We ran HSE12s on a 2D form of In₅Ga₃Te₄Se₄ (No. 8) (1 ML) and found that its conduction-band effective mass is 0.30 m₀. We ran PBEsol on Pb₂CdS₃ (No. 63) and found that its conduction-band effective mass is 0.69 m₀.